First-principles data

formula  symmetry  case  theory  remark  engineering shear strain at the peak stress [%]
orthorhombic hafnium oxide HfO2  Pca21  polar orthorhombic structure, axes b < c < a, in shear on (110) along [001], other stresses relaxed  r²SCAN  not checked against measurements; the functionals may not fail in the same way  8.8
hexagonal beryllium oxide BeO  P63mc  wurtzite structure, in shear on (0001) along [2-1-10], other stresses relaxed  PBEsol  not checked against measurements  31.5